DFT results

formula	case	theory	remark	result
Ge (Fd-3m) doped with 0.781 at.% substitutional Bi (3.4×10²⁰ cm⁻³)	periodic array of neutral dopants, at the undoped r2SCAN lattice, no spin-orbit coupling, conduction band edge taken at L	r²SCAN	the same calculation in HSE06 missed its lab check; the band edge that is followed isn't the host's outermost in this method	calculated energy gap change of the dopant-free host with an equal number of excess electrons in a homogeneous neutralizing background -0.003 eV
arsenic-doped Si3Ge (P-4m2) containing 7.5×10²⁰ cm⁻³ of substitutional As_Ge (6.25% of that sublattice)	ordered alloy, periodic array of neutral dopants, at the undoped r2SCAN lattice, no spin-orbit coupling	HSE06 on r²SCAN geometries	this method missed its lab check	calculated energy gap change of the dopant-free host with an equal number of excess electrons in a homogeneous neutralizing background -0.038 eV
Si-doped GaAs (F-43m, 6.25% of As sites substituted, 1.4×10²¹ cm⁻³)	periodic array of neutral dopants, at the undoped r2SCAN lattice, no spin-orbit coupling	HSE06 on r²SCAN geometries	this method missed its lab check	calculated energy gap change of the dopant-free host with an equal number of holes in a homogeneous neutralizing background -0.024 eV; increase in the optical gap ΔE_g,opt (undoped host, equal hole density in jellium) 0.633 eV; optical mass of the pristine host at the same hole density with compensating jellium 0.429 m0; unscreened plasma energy of the undoped host at the same hole concentration with a jellium background 2.10 eV
As-doped 3C-SiC (F-43m) with 3.7% of the C sites substituted (1.8×10²¹ cm⁻³)	periodic array of neutral dopants, at the undoped r2SCAN lattice, no spin-orbit coupling	TASK on r²SCAN geometries	the same calculation in HSE06 missed its lab check	calculated energy gap change of the dopant-free host with an equal number of excess electrons in a homogeneous neutralizing background -0.053 eV; m*_opt (undoped host + jellium, same electron concentration) 0.354 m0; unscreened Drude plasma energy with the dopants replaced by jellium at the same free-electron density 2.64 eV
bulk ZnO (P63mc) in which yttrium occupies 2.78% of the zinc positions (impurity density 1.2×10²¹ cm⁻³)	periodic array of neutral dopants, at the undoped r2SCAN lattice, no spin-orbit coupling	r²SCAN	the same calculation in HSE06 missed its lab check	calculated energy gap change of the dopant-free host with an equal number of excess electrons in a homogeneous neutralizing background -0.025 eV; blue shift of the absorption edge of the undoped host at the same electron concentration in jellium 1.335 eV; m*_opt (undoped host + jellium, same electron concentration) 0.469 m0; unscreened Drude plasma energy with the dopants replaced by jellium at the same free-electron density 1.86 eV
InGaZnO4 (R3m) with Si on 11.1% of the Zn sites (1.4×10²¹ cm⁻³)	crystal with Ga and Zn in separate layers, periodic array of neutral dopants, at the undoped r2SCAN lattice, no spin-orbit coupling	TASK on r²SCAN geometries	the same calculation in HSE06 missed its lab check	calculated energy gap change of the dopant-free host with an equal number of excess electrons in a homogeneous neutralizing background -0.064 eV; blue shift of the absorption edge of the undoped host at the same electron concentration in jellium 1.755 eV; m*_opt (undoped host + jellium, same electron concentration) 0.624 m0; unscreened Drude plasma energy with the dopants replaced by jellium at the same free-electron density 2.45 eV
Sb-doped 4H-SiC (P6₃mc, 1.0×10²¹ cm⁻³, 2.08% of Si sites substituted)	periodic array of neutral dopants, site beside 4 C (hexagonal), at the undoped r2SCAN lattice, site symmetry 3m, no spin-orbit coupling	LAK on r²SCAN geometries	the same calculation in HSE06 missed its lab check; another form is close in energy, and other methods may prefer it	calculated energy gap change of the dopant-free host with an equal number of excess electrons in a homogeneous neutralizing background -0.025 eV; m*_opt (undoped host + jellium, same electron concentration) 0.441 m0; unscreened Drude plasma energy with the dopants replaced by jellium at the same free-electron density 1.77 eV
2H-MoSe2 (P63/mmc) with As on 1.56% of the Se sites (5.0×10²⁰ cm⁻³)	bulk layered crystal, periodic array of neutral dopants, at the undoped r2SCAN+rVV10 lattice, no spin-orbit coupling	TASK on r²SCAN+rVV10 geometries	the same calculation in HSE06 missed its lab check	calculated energy gap change of the dopant-free host with an equal number of holes in a homogeneous neutralizing background 0.005 eV